At the r²SCAN+D3(BJ) level, monoclinic MgNbVO2F8 [Cm, no. 8] shows a ΔEf of -3.21 eV atom⁻¹. At the PBEsol level, hexagonal VPdGa [P-62m, no. 189] shows a ΔEf of -0.30 eV atom⁻¹. At the PBEsol+DMFT level, MnAl [Pm-3m] (+1.6% biaxial strain in the (110) plane) shows a maximum long-time d-shell magnetic moment in the paramagnetic phase of 2.612 μ_B and a largest unscreened (instantaneous) d-shell local moment of 2.998 μ_B. At the r²SCAN level, monoclinic CdZn3Se2Te2 [Pm, no. 6] shows a V/N of 27.1 Å3/atom. According to rVV10, trigonal HfSn2S6 [P-31m, no. 162] has a V/N of 23.7 Å3/atom. At the PBEsol level, rhombohedral K3ScCl6 [R-3, no. 148] shows a V/N of 29.8 Å3/atom. At the r²SCAN level, D022 NbAl3 [I4/mmm, no. 139] (-2.4% biaxial strain in the (110) plane) shows a DOS within ~0.2 eV of EF of 0.140 states/eV per atom, a ΔE vs. the undeformed cell of 21.17 meV/atom and an average in-plane stress (tensile positive) of -9.433 GPa. At the PET-MAD-S 1.6 (machine-learned potential) level, tetragonal HfAgZn4 [P4/mmm, no. 123] (remark: without LO-TO splitting) shows a highest phonon wavenumber at q = 0 (without LO–TO splitting) of 182 cm^-1.